Within RPBE//rev-vdW-DF2, the reaction Al(N(CH3)2)(EtCp)* → Al(N(CH3)2)* + (EtCp)* on Al/Ir-terminated IrAl(110) is found to have a forward activation barrier from the adsorbed reactant of 0.39 eV.

the dissociation of adsorbed SiH2CH3 into adsorbed SiHCH3 and H on the Ni/Si-terminated NiSi(111) surface was studied in r2SCAN+rVV10//rev-vdW-DF2 (remark: the same calculation in rev-vdW-DF2 missed its lab check), where its forward activation barrier from the adsorbed reactant equals 0.31 eV.

hfac ligand loss from Rh(hfac)(CO)2* to give Rh(CO)2* and hfac* on Rh(211) (hfac: hexafluoroacetylacetonate) was studied in r2SCAN+rVV10//rev-vdW-DF2 (remark: the same calculation in rev-vdW-DF2 missed its lab check; DFT didn't follow the whole path; the slab's lower magnetic state isn't used), where its forward activation barrier from the adsorbed reactant equals 0.55 eV and its Ea,app (from the gas-phase reactant) equals -4.12 eV.

Within RPBE//rev-vdW-DF2, the surface reaction SiF2CH3_ads → CH3_ads + SiF2_ads on tetragonal MoSi2(112), Si termination (remark: only an estimate, as no saddle converged) is found to have a forward activation barrier from the adsorbed reactant of 1.19 eV.

Within rev-vdW-DF2, TiNBr3* decomposition to TiBr3* + N* on the mixed N–Ti termination of TiN(100) (remark: this method missed its lab check; the saddle has no imaginary mode on a rigid slab) is found to have a forward activation barrier from the adsorbed reactant of 2.47 eV.

Within r2SCAN+rVV10//rev-vdW-DF2, the decomposition of the OH adsorbate to H and O adatoms on cobalt (0001) (remark: the same calculation in rev-vdW-DF2 missed its lab check) is found to have a forward activation barrier from the adsorbed reactant of 1.14 eV.

Within RPBE//rev-vdW-DF2, dissociation of adsorbed SiH3Cl into SiH2Cl* and H* on Si-terminated TaSi2(10-12) (remark: it probably has a faster way to split) is found to have a forward activation barrier from the adsorbed reactant of 0.05 eV and an Ea,app (from the gas-phase reactant) of -0.15 eV.

the surface reaction C6H6(ads) → cyclo[CCHCHCHCHCH](ads) + H(ads) on Mo(110) was studied in r2SCAN+rVV10//rev-vdW-DF2 (remark: the same calculation in rev-vdW-DF2 missed its lab check), where its forward activation barrier from the adsorbed reactant equals 0.93 eV and its Ea,app (from the gas-phase reactant) equals -1.87 eV.

Within r2SCAN+rVV10//rev-vdW-DF2, the reaction CO* → C* + O* on Si-terminated C49-TiSi2(021) (axes a < c < b) (remark: the same calculation in rev-vdW-DF2 missed its lab check) is found to have a forward activation barrier from the adsorbed reactant of 0.86 eV and an Ea,app (from the gas-phase reactant) of -0.28 eV.

the reaction Me-amd* → CH3NC(CH2)NCH3* + H* on Si-terminated IrSi(011) (axes b < a < c) (Me-amd: N,N'-dimethylacetamidinate) was studied in optB88-vdW//rev-vdW-DF2 (remark: the same calculation in rev-vdW-DF2 missed its lab check), where its forward activation barrier from the adsorbed reactant equals 1.25 eV.

the elementary step WOBr2* + * → WBr2* + O* on W(110) was studied in optB88-vdW//rev-vdW-DF2 (remark: the same calculation in rev-vdW-DF2 missed its lab check), where its forward activation barrier from the adsorbed reactant equals 0.31 eV.

the reaction P2* → 2 P* on Ir(111) was studied in rev-vdW-DF2 (remark: this method missed its lab check), where its forward activation barrier from the adsorbed reactant equals 0.04 eV.

Within optB88-vdW//rev-vdW-DF2, the reaction AlH(dmap)* → Al(dmap)* + H* on Al/Ni-terminated NiAl(110) (dmap: 1-dimethylamino-2-propoxide) (remark: the same calculation in rev-vdW-DF2 missed its lab check) is found to have a forward activation barrier from the adsorbed reactant of 0.32 eV.

dissociation of adsorbed AlBrI2 into AlI2* and Br* on Al-terminated Al3Ta(110) was studied in rev-vdW-DF2 (remark: this method missed its lab check), where its forward activation barrier from the adsorbed reactant equals 0.39 eV and its Ea,app (from the gas-phase reactant) equals -2.22 eV.

Within rev-vdW-DF2, the reaction Al(CH3CH(CH2)CH3)(acac)* → Al(CH3CH(CH2)CH3)* + acac* on Al-terminated RuAl(100) (acac: acetylacetonate) (remark: this method missed its lab check; DFT didn't follow the whole path) is found to have a forward activation barrier from the adsorbed reactant of 2.23 eV.

Within RPBE//rev-vdW-DF2, the reaction SiH2OCH3* → SiHOCH3* + H* on Si-terminated ZrSi2(021) (axes c < a < b) is found to have a forward activation barrier from the adsorbed reactant of 0.62 eV.

Within rev-vdW-DF2, the reaction NHNH* → NHN* + H* on Cu(111) (remark: this method missed its lab check) is found to have a forward activation barrier from the adsorbed reactant of 1.19 eV and an Ea,app (from the gas-phase reactant) of 0.23 eV.

Within RPBE//rev-vdW-DF2, Co(CH2CHCH2)(CO)3* → Co(CO)3* + CH2CHCH2* on Al/Co-terminated CoAl(110) (remark: the program warned about an electronic state; the reactant is unbound in this method, so this means little) is found to have a forward activation barrier from the adsorbed reactant of 0.69 eV.

Within RPBE//rev-vdW-DF2, the reaction Ti(N(CH3)2)2(C2H5)Cl* → Ti(N(CH3)2)2(C2H4)Cl* + H* on Al-terminated Al3Ti(110) (remark: further bonds break past the saddle) is found to have a forward activation barrier from the adsorbed reactant of 0.53 eV.

Within r2SCAN+rVV10//rev-vdW-DF2, the dissociation of adsorbed Ta(HBr)(NH2) to adsorbed Ta(NH2) and HBr on N-terminated ε-TaN(10-11) (remark: the same calculation in rev-vdW-DF2 missed its lab check) is found to have a forward activation barrier from the adsorbed reactant of 0.52 eV.

the elementary step CH3C(CH)CHC(CH)CH3* + * → CH3C(C)CHC(CH)CH3* + H* on Ru(10-15) was studied in r2SCAN+rVV10//rev-vdW-DF2 (remark: the same calculation in rev-vdW-DF2 missed its lab check), where its forward activation barrier from the adsorbed reactant equals 0.25 eV.

Within rev-vdW-DF2, SiH2N(C(CH3)(NCH(CH3)2))(CH(CH3)2)* → SiHN(C(CH3)(NCH(CH3)2))(CH(CH3)2)* + H* on the Co/Si-terminated CoSi2(110) surface (remark: this method missed its lab check) is found to have a forward activation barrier from the adsorbed reactant of 0.28 eV.

Within RPBE//rev-vdW-DF2, the reaction SiH3Br* → SiH3* + Br* on Si-terminated Mo3Si(110) (remark: it probably has a faster way to split) is found to have a forward activation barrier from the adsorbed reactant of 0.19 eV and an Ea,app (from the gas-phase reactant) of -0.73 eV.

Within rev-vdW-DF2, the reaction SiHF2* → SiF2* + H* on Si-terminated PtSi(011) (axes b < a < c) (remark: this method missed its lab check) is found to have a forward activation barrier from the adsorbed reactant of 0.44 eV.